Computed values

At the DFT-r2SCAN level, C on O's site next to Sc on Hf's site in monoclinic HfO2 [P21/c] (charge +1, at a 3-fold site of O, C1 symmetry, local vibrational mode: the only one, mainly a stretch of O-C) (remark: its lab check passed, but had no case like this; the ground state's spin is unsure) shows a harmonic wavenumber of 1244 cm-1, a harmonic wavenumber (¹³C in place of ¹²C at the defect's C) of 1214 cm-1 and a harmonic wavenumber (¹⁸O in place of ¹⁶O at an O 1.32 Å from the defect's C) of 1217 cm-1.

At the r²SCAN+rVV10 level, the etch step (*O)2SiF2 + HCl(g) → (*O)SiClF2 + *OH (HCl breaking the Si-O back bond; once the site has reacted with 1 HF) on amorphous SiO₂ terminated with free OH groups at 1.4 per nm² (attack on the 1.59 Å bond of the Si with pre-reaction bonds to F (1.58, 1.58 Å) and O (1.59, 1.61 Å), in a cell of 1.45 nm²) (remark: this method missed its lab check on barriers; one patch of a glass that a learned potential made; one site of one small amorphous model; the surface is metastable, as it has a lower form) shows an activation barrier (from the adsorbed state) of 1.31 eV, a transition-state energy (relative to the separated reactants) of 0.92 eV, a reverse barrier of 0.71 eV and an overall barrier (largest rise from any state to a later one) of 1.31 eV.

According to DFT-PBEsol, Al diffusion along the fcc Cu Σ3[11̄0](112) STGB (remark: the same calculation in r2SCAN missed its lab check) has a segregation energy from its most stable site in bulk Cu (negative if bound) of -0.11 eV.

At the LAK on r²SCAN geometries level, ZnSe (F-43m) at a substitutional I doping level of 3.4×10²⁰ cm⁻³ (Se-site dopant fraction x = 1.56%) (periodic neutral impurities, r2SCAN lattice of the undoped host, spin-orbit coupling neglected) (remark: not checked against measurements) shows a shift of the valence band edge on doping (aligned at the host's cores) of -0.020 eV, a spectral weight kept by the valence band edge of 98 %, a share of the valence band edge on I of 0.5 %, a shift of the conduction band edge on doping (aligned at the host's cores) of -0.013 eV, a spectral weight kept by the conduction band edge of 99 % and a share of the conduction band edge on I of 0.5 %.